Calculated properties

La5Sb3Br in #193 by PBEsol+SOC → temperature coefficient of resistivity at room temperature 0.35 % per K, 77 K resistivity 12 micro-ohm cm, 8 nm wire resistivity at room temperature along the best of three axes 39 micro-ohm cm, current-weighted carrier mean free path ℓ (300 K) 5.8 nm, transport relaxation time τ_tr (Drude model, 300 K) 15 fs, electronic thermal conductivity LσT at room temperature (Wiedemann–Franz) 12 W/(m·K)